PBEsol predicts that RbTlGe2Cl6 (R3, No. 146) has a C13 of 6.89 GPa, a C33 of 12.34 GPa, a C44 of 7.86 GPa, a Voigt-Reuss-Hill Poisson ratio ν_VRH of 0.299, a longitudinal sound velocity vl (polycrystalline) of 1.981 km/s and an aggregate shear-wave velocity VS of 1.061 km/s. r2SCAN0 gives CsCN (Pmmn, No. 59) a calculated E_gap of 7.46 eV. PBEsol+DMFT gives LiLuRuH6 (F-43m, No. 216) a maximum long-time d-shell magnetic moment in the paramagnetic phase of 0.043 μ_B and a max. d-shell μ_inst of 1.285 μ_B. r2SCAN predicts that Ta4Au (Fmmm, No. 69) (-1% (010) biaxial strain) (remark: without LO-TO splitting) has a maximum zone-center phonon frequency (no LO-TO splitting) of 170 cm⁻¹. r2SCAN gives Al6PAs4Sb (P3m1, No. 156) a density of 3.618 g cm⁻³, an avg. NN distance rNN of 2.459 Å, a lattice constant a of 4.037 Å, a c lattice constant of 19.98 Å and an average Al-site bond length (4 nearest neighbors) of 2.482 Å. optB88-vdW predicts that NaSrInF6 (P312) (at 10 GPa) has a calculated E_gap of 5.47 eV. HSE06 predicts that SnSiC (P-3m1) (remark: doubtful) has a calculated direct band gap of 0.353 eV. HISS predicts that HfTaGe (P4/nmm) has a calculated E_gap of 0.00 eV. SevenNet-l3i5 (machine-learned potential) gives TiRh2Ni (P4/mmm, No. 123) a lowest zone-center optical phonon frequency (negative if imaginary) of 98.55 cm⁻¹. PBEsol gives Ca2Cu2SbAs (P-6m2, No. 187) a C33 of 70.45 GPa, a C44 of 34.79 GPa, a Voigt-Reuss-Hill Poisson ratio ν_VRH of 0.240, a longitudinal sound velocity vl (polycrystalline) of 4.678 km/s, an aggregate shear-wave velocity VS of 2.737 km/s and a Debye temperature from elastic constants of 327.6 K. PBEsol+SOC predicts that Fe6ZnSi (P4/mmm, No. 123) has a density of states within about 0.2 eV of the Fermi energy of 0.822 states/eV per atom, a largest atomic spin magnetic moment of 2.441 μ_B and a largest single-atom μ_orb (magnitude) of 0.055 μ_B. TM predicts that LiS (P-1, No. 2) has a calculated direct band gap of 2.098 eV. EV93 gives Mg2ZnO3 (Cmcm, No. 63) a calculated E_gap of 2.61 eV. r2SCAN+rVV10 gives ordered Sn0.5Ge1.5O3 (R3, No. 146) (at a pressure of 1 GPa) an average volume per atom of 13.8 Å^3/atom. PBEsol predicts that ordered MnS0.8Se0.2 (Cm, No. 8) (at the lattice parameters of Cd5S4Se) has a largest atomic spin magnetic moment of 4.464 μ_B. r2SCAN predicts that PdSnS2 (R-3m, No. 166) has a basal-plane ρλ of 10.51 10⁻¹⁶ Ω m² and a bulk resistivity × MFP, c direction of 10.21 10⁻¹⁶ Ω m². vdW-DF2 gives ordered Hf1.5Zr0.5Rh (P4/mmm, No. 123) (at the lattice parameters of Hf3TaRh2) a density of states within about 0.2 eV of the Fermi energy of 0.842 states/eV per atom. HSE06 predicts that SrHSBr (P63mc, No. 186) has a lattice constant a of 4.663 Å, a c lattice constant of 12.78 Å, a density of 2.769 g cm⁻³ and an avg. NN distance rNN of 2.198 Å. vdW-DF3-opt2 gives Al2InP3 (P6322, No. 182) an average volume per atom of 18.0 Å^3/atom. HISS gives InGaAsP (P-4m2) (+1.5% uniaxial strain along [001]) (remark: without LO-TO splitting) a maximum zone-center phonon frequency (no LO-TO splitting) of 367 cm⁻¹. MEAM (force field) gives B19 MoPt (-1.6% (010) biaxial strain) an E_strain of 13.72 meV atom⁻¹ and a ⟨σ∥⟩ (tension positive) of -9.847 GPa. PBEsol predicts that MgZr2Rh (P4mm) has an E_f of -0.39 eV/atom. PBE0 gives Al2S3 (Imm2, No. 44) (at the lattice parameters of Al2Se3) a calculated direct band gap of 3.986 eV. When unstrained Al2S3 (P61) is measured, the band gap is 4.1 eV. vdW-DF3-opt2 gives ordered AgI0.25Cl0.75 (Pm-3m, No. 221) an E_f of -0.50 eV/atom. HISS predicts that Ag2ZnSiS4 (I-4) has an average volume per atom of 20.8 Å^3/atom. HSE06 predicts that AgAlCl3Br (P1, No. 1) (at the lattice parameters of AgGaCl3Br) has a calculated E_gap of 4.95 eV. HSE06 predicts that AlRuAs (P4/nmm) has a C33 of 335.4 GPa, a C44 of 59.65 GPa, a Voigt-Reuss-Hill Poisson ratio ν_VRH of 0.273, a longitudinal sound velocity vl (polycrystalline) of 6.055 km/s, an aggregate shear-wave velocity VS of 3.381 km/s and a Debye temperature from elastic constants of 447.9 K. r2SCAN gives Si2CN4 (Aea2) an E_f of -0.79 eV/atom. PBEsol predicts that K2HfF4Cl2 (C2/m, No. 12) (remark: doubtful) has a hole eff. mass (directional harmonic avg.) of 8.261 m_e. PBEsol gives Li2ThBr2I4 (C2/m, No. 12) (remark: without LO-TO splitting) a maximum zone-center phonon frequency (no LO-TO splitting) of 275 cm⁻¹. SG4 gives Al2GeS (I-42d, No. 122) a Debye temperature from elastic constants of 383.2 K. PET-OMat-S (machine-learned potential) gives TiAg2 (Cmmm, No. 65) (remark: without LO-TO splitting) a maximum zone-center phonon frequency (no LO-TO splitting) of 194 cm⁻¹.